Simulation summary

Measurements on TaB2 (P6/mmm) find a Debye temperature of 545 K. Calculations on TaB2 [P63/mmc] with HISS yield an elastic tensor component C33 of 738.0 GPa, an elastic tensor component C44 of 290.1 GPa, a VRH Poisson's ratio of 0.164, a speed of sound (longitudinal, polycrystalline) of 7.623 km s⁻¹, a speed of sound (shear waves, polycrystal) of 4.833 km s⁻¹ and a Debye characteristic temperature from elastic data of 744.9 K. Calculations on Ta2Mo [P-3m1] with BEEF-vdW yield an elastic tensor component C33 of 280.0 GPa, an elastic tensor component C44 of 60.62 GPa, a VRH Poisson's ratio of 0.382, a speed of sound (longitudinal, polycrystalline) of 4.444 km s⁻¹, a speed of sound (shear waves, polycrystal) of 1.942 km s⁻¹ and a Debye characteristic temperature from elastic data of 252.0 K. Calculations on SrCa2CuN [P4/mmm] with PBEsol yield an elastic tensor component C33 of 87.53 GPa, an elastic tensor component C44 of 22.38 GPa, a free-carrier plasma energy averaged over all directions of 3.219 eV, a Drude plasma frequency for light polarized in the basal plane of 3.226 eV, a c-axis unscreened plasma energy of 3.206 eV and a ρ × λ (directional average) of 21.66 10⁻¹⁶ Ω m². Calculations on MgRh2NiC [P4/mmm] with LDA yield an elastic tensor component C33 of 371.9 GPa, an elastic tensor component C44 of 76.48 GPa, a VRH Poisson's ratio of 0.300, a speed of sound (longitudinal, polycrystalline) of 6.631 km s⁻¹, a speed of sound (shear waves, polycrystal) of 3.547 km s⁻¹ and a Debye characteristic temperature from elastic data of 515.3 K. Calculations on YTi2InC [P4/mmm] with SOGGA yield an elastic tensor component C33 of 268.2 GPa, an elastic tensor component C44 of 66.66 GPa, a VRH Poisson's ratio of 0.216, a speed of sound (longitudinal, polycrystalline) of 6.382 km s⁻¹, a speed of sound (shear waves, polycrystal) of 3.842 km s⁻¹ and a Debye characteristic temperature from elastic data of 489.3 K. Calculations on RuPt2CuAl2 [P-4m2] with HSE06 yield an elastic tensor component C33 of 196.0 GPa, an elastic tensor component C44 of 44.31 GPa, a VRH Poisson's ratio of 0.409, a speed of sound (longitudinal, polycrystalline) of 4.471 km s⁻¹, a speed of sound (shear waves, polycrystal) of 1.755 km s⁻¹ and a Debye characteristic temperature from elastic data of 232.3 K. With PBEsol, we obtain for Nb4ZnSnC2 [P-6m2] an elastic tensor component C33 of 260.2 GPa, an elastic tensor component C44 of 103.9 GPa, a VRH Poisson's ratio of 0.264, a speed of sound (longitudinal, polycrystalline) of 6.116 km s⁻¹, a speed of sound (shear waves, polycrystal) of 3.463 km s⁻¹ and a Debye characteristic temperature from elastic data of 466.2 K. Calculations on Ta5MoN6 [P-62m] with PBEsol yield an elastic tensor component C33 of 829.2 GPa, an elastic tensor component C44 of 223.8 GPa, a VRH Poisson's ratio of 0.227, a speed of sound (longitudinal, polycrystalline) of 6.943 km s⁻¹, a speed of sound (shear waves, polycrystal) of 4.127 km s⁻¹ and a Debye characteristic temperature from elastic data of 621.1 K. Calculations on YHfNi [P4/nmm] with PBEsol yield an elastic tensor component C33 of 152.0 GPa, an elastic tensor component C44 of 28.85 GPa, a free-carrier plasma energy averaged over all directions of 3.395 eV, a Drude plasma frequency for light polarized in the basal plane of 3.611 eV, a c-axis unscreened plasma energy of 2.915 eV and a ρ × λ (directional average) of 13.32 10⁻¹⁶ Ω m². With PBEsol, we obtain for KB2TaO6 [R-3] an elastic tensor component C33 of 40.11 GPa, an elastic tensor component C44 of 12.97 GPa and a VRH Poisson's ratio of 0.236. With PBEsol, we obtain for BaZrAs2O8 [P-3] an elastic tensor component C33 of 73.05 GPa, an elastic tensor component C44 of 36.25 GPa, a VRH Poisson's ratio of 0.156, a speed of sound (longitudinal, polycrystalline) of 3.746 km s⁻¹, a speed of sound (shear waves, polycrystal) of 2.391 km s⁻¹ and a Debye characteristic temperature from elastic data of 312.3 K. Calculations on BaScGeF [P4/nmm] with PBEsol yield an elastic tensor component C33 of 48.32 GPa, an elastic tensor component C44 of 21.45 GPa, a VRH Poisson's ratio of 0.275, a speed of sound (longitudinal, polycrystalline) of 3.993 km s⁻¹, a speed of sound (shear waves, polycrystal) of 2.225 km s⁻¹ and a Debye characteristic temperature from elastic data of 254.2 K. With PBEsol, we obtain for RbZnAs [P-6m2] an elastic tensor component C33 of 47.23 GPa, an elastic tensor component C44 of 13.47 GPa, a VRH Poisson's ratio of 0.225, a speed of sound (longitudinal, polycrystalline) of 3.774 km s⁻¹, a speed of sound (shear waves, polycrystal) of 2.248 km s⁻¹ and a Debye characteristic temperature from elastic data of 244.5 K. With PBEsol, we obtain for Ta4CN [P-3m1] an elastic tensor component C33 of 491.2 GPa, an elastic tensor component C44 of 135.8 GPa, a free-carrier plasma energy averaged over all directions of 5.361 eV, a Drude plasma frequency for light polarized in the basal plane of 5.098 eV, a c-axis unscreened plasma energy of 5.852 eV and a ρ × λ (directional average) of 11.22 10⁻¹⁶ Ω m². With PBEsol, we obtain for Ni2B [P63/mmc] an elastic tensor component C33 of 399.9 GPa, an elastic tensor component C44 of 88.30 GPa, a VRH Poisson's ratio of 0.366, a speed of sound (longitudinal, polycrystalline) of 6.348 km s⁻¹, a speed of sound (shear waves, polycrystal) of 2.914 km s⁻¹ and a Debye characteristic temperature from elastic data of 470.8 K. Calculations on LaScCN2O2 [P3m1] with PBEsol yield an elastic tensor component C33 of 222.2 GPa, an elastic tensor component C44 of 10.48 GPa, a VRH Poisson's ratio of 0.429, a speed of sound (longitudinal, polycrystalline) of 5.732 km s⁻¹, a speed of sound (shear waves, polycrystal) of 2.022 km s⁻¹ and a Debye characteristic temperature from elastic data of 284.4 K. With PBEsol, we obtain for In2GaAl2Sb5 [I-4m2] an elastic tensor component C33 of 71.61 GPa, an elastic tensor component C44 of 32.59 GPa, a VRH Poisson's ratio of 0.276, a Vickers hardness (empirical model) of 3.861 GPa, a speed of sound (longitudinal, polycrystalline) of 4.013 km s⁻¹ and a speed of sound (shear waves, polycrystal) of 2.232 km s⁻¹. Calculations on Hf3Se2 [I4/mmm] with vdW-DF2 yield an elastic tensor component C33 of 37.74 GPa, an elastic tensor component C44 of 13.05 GPa and a VRH Poisson's ratio of 0.240. Calculations on Sr2Ir3Rh [R-3m] with PBEsol yield an elastic tensor component C33 of 232.3 GPa, an elastic tensor component C44 of 61.15 GPa, a free-carrier plasma energy averaged over all directions of 3.587 eV, a Drude plasma frequency for light polarized in the basal plane of 3.777 eV, a c-axis unscreened plasma energy of 3.175 eV and a ρ × λ (directional average) of 13.40 10⁻¹⁶ Ω m². With HSE06, we obtain for ZrNb2Si2 [P4/mbm] an elastic tensor component C33 of 325.8 GPa, an elastic tensor component C44 of 133.0 GPa, a VRH Poisson's ratio of 0.219, a speed of sound (longitudinal, polycrystalline) of 7.348 km s⁻¹, a speed of sound (shear waves, polycrystal) of 4.405 km s⁻¹ and a Debye characteristic temperature from elastic data of 570.2 K. Calculations on Ag3NO3S [R3c] with PBEsol yield an elastic tensor component C33 of 51.42 GPa, an elastic tensor component C44 of 7.10 GPa, a highest Γ-point phonon frequency of the simulation cell of 1011 cm^-1, a VRH Poisson's ratio of 0.417, a speed of sound (longitudinal, polycrystalline) of 2.994 km s⁻¹ and a speed of sound (shear waves, polycrystal) of 1.127 km s⁻¹. With r2SCAN, we obtain for TiIr4Al3 [I4/mmm] an elastic tensor component C33 of 328.8 GPa, an elastic tensor component C44 of 130.2 GPa, a VRH Poisson's ratio of 0.292, a speed of sound (longitudinal, polycrystalline) of 5.514 km s⁻¹, a speed of sound (shear waves, polycrystal) of 2.987 km s⁻¹ and a Debye characteristic temperature from elastic data of 413.1 K. Calculations on Ti5S2Se6Te2 [P3m1] with rVV10 yield an elastic tensor component C33 of 41.93 GPa, an elastic tensor component C44 of 11.57 GPa and a VRH Poisson's ratio of 0.257. Calculations on Nb2MoRu4Ir [P4/mmm] with PBEsol yield an elastic tensor component C33 of 423.0 GPa, an elastic tensor component C44 of 153.3 GPa, a VRH Poisson's ratio of 0.310, a speed of sound (longitudinal, polycrystalline) of 6.091 km s⁻¹, a speed of sound (shear waves, polycrystal) of 3.197 km s⁻¹ and a Debye characteristic temperature from elastic data of 435.2 K.